Computed values

optB88-vdW//rev-vdW-DF2 run on C6H6/Mo(110) (remark: the same calculation in rev-vdW-DF2 missed its lab check on binding energies) finished: free energy of adsorption with harmonic vibrational contributions at 200 °C and 10 Pa = -1.16 eV, free energy of adsorption with harmonic vibrational contributions at 300 °C and 10 Pa = -0.90 eV, free energy of adsorption with harmonic vibrational contributions at 400 °C and 10 Pa = -0.65 eV